crystal	symmetry	case	theory	high-frequency dielectric constant with the band gap corrected to the HSE06 value	static relative permittivity εr with the bandgap opened to match HSE06
monoclinic tellurium disulfide	C2	carriers: electrons	PBEsol, with the gap widened to HSE06's	8.6	10.9